Calculated properties

Compound	Symmetry	Case	Theory	Remark	Density of electronic states g(E) within roughly 0.4 eV on either side of the Fermi level [states/eV per atom]
AuSe<sub>6</sub>Br<sub>2</sub>	P-1, #2	I substituting for Br, 1-in-6 replacement	r2SCAN+D3(BJ)	doubtful: the average over energy may be far from the value at the Fermi level itself, and can even change the other way	0.288
Ti<sub>2</sub>MnRh<sub>2</sub>CoAl<sub>2</sub>	P-4m2, #115	Ni substituting for Co, 1-in-4 replacement	LAK	doubtful: the average over energy may be far from the value at the Fermi level itself, and can even change the other way	0.327
Y4Rh3Au	P4/mmm	neutral Y vacancy (14-fold site), 32-atom cell	HSE06	-	0.451
Ti<sub>6</sub>MoCu	I4/mmm, #139	neutral vacancy on the Mo sublattice, periodic cell with 32 atoms	HSE06	-	0.936
A15 Nb<sub>3</sub>Ga	Pm-3n, #223	-	LDA	-	1.221
ZrWN<sub>2</sub>	P-6, #174	Hf substituting for Zr (3-fold site), dopant: Hf, 16.7%	LDA	-	0.172
Rh<sub>2</sub>PdSb	I4/mmm, #139	neutral vacancy on the Sb sublattice, periodic cell with 32 atoms	HSE06	-	0.753
Pd<sub>3</sub>AgCuAu<sub>3</sub>In<sub>4</sub>	P3m1, #156	-	r²SCAN	-	0.310
Mg<sub>5</sub>PdZn<sub>2</sub>	Fmmm, #69	-	HSE03	-	0.288
VNbCSn	P-3m1, #164	-	r²SCAN	-	0.585
CuSn<sub>2</sub>Sb<sub>3</sub>	Cc, #9	In substituting for Sn (site 2 of 2), 1-in-12 replacement	optB88-vdW	-	0.229
NiCu5Al2	Fddd	Hg substituting for Al, 1 in 8	TM	-	0.382
Zn4SnPbTe8	Amm2	-	BEEF-vdW	-	0.221
Ti<sub>2</sub>Rh<sub>9</sub>Cu	P4/mmm, #123	neutral vacancy on the Rh sublattice (site 4 of 4), periodic cell with 48 atoms	PBEsol	-	0.953
SnSTe	Imma, #74	-	WC	-	0.259
Fe<sub>2</sub>GeSi	P4/mmm, #123	Al substituting for Si, 1-in-8 replacement	r²SCAN	doubtful: the average over energy may be far from the value at the Fermi level itself, and can even change the other way	0.219